Computed values

- hydroxylated monoclinic HfO2(-111), with 2.3 terminal OH and 2.3 bridging OH per nm², then modified (OH replaced by Cl: 3.1 per nm²), recoil ejection of HfCl from the surface, kick along the outward normal to the group HfCl as a whole with ligands that it shared with its neighbours, which has 6 Hf-O, 1 Hf-Cl and 1 Cl-Hf bonds to the surface and whose Hf lies 2.51 Å below the highest atom, 1.31 nm² cell at 0 K, one trajectory after a recoil of 24.47 eV, the departing fragment being the kicked atoms with any ligands that hung on them, less any that have broken away: r2SCAN molecular dynamics magnetic moment within the departing fragment's atomic spheres (at 11.8 fs) 0.00 μB, magnetic moment within the departing fragment's atomic spheres (at 22.3 fs) 0.00 μB, magnetic moment within the departing fragment's atomic spheres (at 35.8 fs) 0.00 μB, magnetic moment within the departing fragment's atomic spheres (at 47.8 fs) 0.00 μB, magnetic moment within the departing fragment's atomic spheres (at 62.8 fs) 0.00 μB, magnetic moment within the departing fragment's atomic spheres (at 77.8 fs) 0.00 μB